compound & theory & remark & Allen-Feldman thermal conductivity at room temperature [W m-1 K-1] & coefficient of thermal diffusivity at room temperature [mm²/s] \\
\hline
amorphous Zr43Ti38Nb19 oxide & r2SCAN+rVV10 & a learned potential made the glass; this method failed its lab check; its conductivities tend to be low & 1.03 & 0.412 \\
a-Ta$_{0.5}$Ti$_{0.22}$Ge$_{0.2}$Nb$_{0.08}$O$_{2.29}$ & r2SCAN+rVV10 & a learned potential made the glass; this method failed its lab check; its conductivities tend to be low & 0.670 & 0.310 \\
amorphous Al86La8Y6 oxynitride with 30% N & r2SCAN+rVV10 & a learned potential made the glass; this method failed its lab check; its conductivities tend to be low & 1.14 & 0.499 \\
amorphous Hf87Lu13 oxynitride with 31% N & r2SCAN+rVV10 & a learned potential made the glass; this method failed its lab check; its conductivities tend to be low & 0.806 & 0.328 \\
a-Ga$_{0.83}$Zr$_{0.17}$O$_{1.585}$ & r2SCAN+rVV10 & a learned potential made the glass; this method failed its lab check; its conductivities tend to be low & 0.940 & 0.368 \\
a-Si$_{0.88}$Al$_{0.12}$O$_{x}$N$_{y}$ (N/(N+O) = 0.37) & r2SCAN+rVV10 & a learned potential made the glass; this method failed its lab check; its conductivities tend to be low & 1.09 & 0.559 \\
a-In$_{0.53}$Ga$_{0.21}$Zn$_{0.16}$Sn$_{0.1}$O$_{1.47}$ & r2SCAN+rVV10 & a learned potential made the glass; this method failed its lab check; its conductivities tend to be low & 0.804 & 0.316 \\
a-Hf$_{0.61}$Ba$_{0.39}$O$_{1.61}$ & r2SCAN+rVV10 & a learned potential made the glass; this method failed its lab check; its conductivities tend to be low & 0.574 & 0.279 \\